Computed values

With HSE06, we obtain for Ca4Ag4Bi4Ge4(OH)3Se14Cl (P21/m) a calculated electronic band gap of 1.13 eV.
With HSE06, we obtain for Al7IrW12O48 (P1) a calculated electronic band gap of 3.91 eV.
Calculations on As7 Cs6 Rb1 S15 Si1 (No. 2) with HSE06 yield a calculated electronic band gap of 2.33 eV.
Calculations on As4S4 (arsenic monosulfide) (No. 15) with r2SCAN+rVV10 yield a calculated electronic band gap of 1.86 eV. When As4S4 (α-realgar, P21/c) is measured, the band gap is 2.4 eV.
Calculations on Ag1 Ge1 In1 S4 (No. 82) with HSE06 yield a calculated electronic band gap of 2.60 eV.
Calculations on scheelite-type silver(I) periodate with HSE06 yield a calculated electronic band gap of 1.72 eV. As measured, it has an optical gap of 1.69 eV (powder, direct, UV-vis diffuse reflectance).
With HSE06, we obtain for Pb6Y2HfSn2Te13 (P-1) a calculated electronic band gap of 1.33 eV.
Calculations on Cs1 Mn1 Se2 (No. 15) with HSE06 yield a calculated electronic band gap of 1.09 eV.